AlIrO4 (space group Cmmm) was studied in r2SCAN (remark: doubtful), where its electrical resistivity at 300 K equals 24.9 μΩ cm. Within PBEsol, AgGaInMg (space group Cm) is found to have an electrical resistivity at 300 K of 12.8 μΩ cm.